Computed values

According to PET-OMAD-S (machine-learned potential), ordered Zr₀.₅Ti₀.₅C (Pmmn) has a ΔEf of -0.9 eV atom⁻¹.
According to SG4, AlYCO (R3̄m) has a mh* (harmonic average over directions) of 0.401 m_e.
At the B3PW91 level, CuAgHgSnS4 (I-4) (+0.75% biaxial strain in the (001) plane) shows a calculated band-gap energy of 1.0 eV.
According to r²SCAN, Sc2InGa3N6 (Pm) has a volume of 11 Å³ per atom.
At the HSE level, SnZrMoSe₆ (R3) shows a calculated lowest direct bandgap of 0.334 eV.
At the SOGGA11 level, Pt₂Nb (Immm) shows a near-Fermi-level density of states (DOS, window half-width ≈ 0.2 eV) of 0.539 states/eV per atom and a mean Fermi velocity ⟨vF⟩ of 6.270 10⁵ m/s.
According to PET-MAD-S 1.6 (machine-learned potential), Ga₃PN₂ (Cmc2₁) (remark: without LO-TO splitting) has an ω_max(Γ) of 613 cm-1.
According to GGA-PBEsol, Ru₂YGeSi (I4mm) (remark: without LO-TO splitting) has an ω_max(Γ) of 402 cm-1.